Within r2SCAN+rVV10, an Al (100)/Ba₅Sb₄ (001) stack, fit 2 (remark: this method failed a lab check: work of separation) is found to have a work of separation (WoS) of 0.731 J m⁻².
a Bi₂SiO₅ (100)/CuBSe₂ (101) stack was studied in r2SCAN+rVV10, where its work of separation (WoS) equals 1.26 J m⁻², its shortest film–substrate distance equals 1.37 Å and its interfacial dipole shift equals -0.243 eV.
a HfTe₃ (001)/SnF₄ (001) stack was studied in r2SCAN+rVV10 (remark: this method failed a lab check: work of separation), where its work of separation (WoS) equals 0.268 J m⁻².
a cubic TaN (100)/NaF (100) stack, fit 2 was studied in r2SCAN+rVV10 (remark: this method failed a lab check: work of separation), where its work of separation (WoS) equals 0.525 J m⁻².
Within r2SCAN+rVV10, Fm-3m SrF2(110) on F-43m GaAs(110) is found to have a work of separation (WoS) of 0.652 J m⁻², a shortest film–substrate distance of 2.03 Å and an interfacial dipole shift of -2.79 eV.
a ZrTe₂ (0001)/bcc W (110) stack was studied in r2SCAN+rVV10, where its work of separation (WoS) equals 1.48 J m⁻², its shortest film–substrate distance equals 2.72 Å and its ΔΦ (ZrTe₂ relative to W) equals 0.0474 eV.
Within r2SCAN+rVV10, a ZnO (10-10)/ScTaO₄ (010) stack is found to have a work of separation (WoS) of 1.88 J m⁻², a shortest film–substrate distance of 1.98 Å and an interfacial dipole shift of 0.149 eV.
an Ir (100)/NaBr (100) stack was studied in r2SCAN+rVV10 (remark: this method failed a lab check: work of separation), where its work of separation (WoS) equals 0.655 J m⁻².
a NaI (110)/PbSb₂O₆ (10-11) stack was studied in r2SCAN+rVV10, where its work of separation (WoS) equals 0.524 J m⁻², its shortest film–substrate distance equals 2.19 Å and its interfacial dipole shift equals -0.528 eV.
a Ba₄Sb₂O (001)/GeSe (001) stack was studied in r2SCAN+rVV10, where its work of separation (WoS) equals 0.604 J m⁻², its shortest film–substrate distance equals 2.68 Å and its interfacial dipole shift equals -0.889 eV.
Within r2SCAN+rVV10, a ZnCN₂ (110)/CoAsS (120) stack is found to have a work of separation (WoS) of 0.578 J m⁻², a shortest film–substrate distance of 2.02 Å and an interfacial dipole shift of 0.822 eV.
Within r2SCAN+rVV10, I-42m Zr3GeO8(001) on I4/mmm SrO2(001) is found to have a work of separation (WoS) of 1.05 J m⁻², a shortest film–substrate distance of 2.49 Å and an interfacial dipole shift of 0.910 eV.
a Na₂O (111)/RbHoO₂ (10-14) stack was studied in r2SCAN+rVV10, where its work of separation (WoS) equals 0.588 J m⁻², its shortest film–substrate distance equals 2.23 Å and its interfacial dipole shift equals -0.561 eV.
a KBr (100)/BaHI (001) stack, fit 2 was studied in r2SCAN+rVV10, where its work of separation (WoS) equals 0.145 J m⁻², its shortest film–substrate distance equals 3.79 Å and its interfacial dipole shift equals -0.250 eV.
Fm-3m SrO(100) on C2/m In2Ge2O7(010) was studied in r2SCAN+rVV10, where its work of separation (WoS) equals 1.34 J m⁻², its shortest film–substrate distance equals 2.07 Å and its interfacial dipole shift equals -1.67 eV.
an Ir (111)/MnGa (101) stack, fit 2 was studied in r2SCAN+rVV10, where its work of separation (WoS) equals 4.63 J m⁻², its shortest film–substrate distance equals 2.60 Å and its ΔΦ (Ir relative to MnGa) equals 1.02 eV.